Simulation summary

According to AM05, Mn2FeHf3Sb6 (P-31m) (remark: doubtful: it includes the strain energy of another functional's geometry) has an excess enthalpy over a mechanical mixture of P-3m1 MnHfSb2 and P-3m1 FeHfSb2 of 34.64 meV/atom.